First-principles data

Formula & Symmetry & System & Method & Remark & Principal ¹¹B hyperfine coupling constant of smallest magnitude [MHz] & Intermediate-magnitude principal value of the ¹¹B hyperfine tensor [MHz] & Principal ¹¹B hyperfine coupling constant with the largest absolute value [MHz] & Core-polarization contribution to the ¹¹B isotropic hyperfine coupling constant [MHz] \\
\hline
BN & F-43m & vacancy of B next to a vacancy of N, charge +2, spin 1, about C3v symmetry, nucleus: B with 4 N at 1.56 to 1.57 Å, 3.86 Å from the atom with the most spin, mean of 6 alike & HSE & in a test radical the isotropic part was over 25% off the all-electron value & 0.16 & 0.23 & 1.41 & -0.20 \\